First-principles data

At the DFT-r2SCAN level, KBa2SrCrTiRu2O12 (space group Cmme) shows a bulk modulus of 174 GPa. At the r²SCAN+U level, NaFe$_4$In$_2$SbO$_{12}$ (space group P2$_1$/c) shows a bulk modulus of 169 GPa.